According to PBE+D3(BJ), tin diselenide (SnSe2) in P-3m1 (lattice fixed to that of PtSe2) has a computed band gap of 0.0 eV. As measured, unstrained SnSe2 (phase not stated) has a band gap of 1.0 eV (indirect, bulk).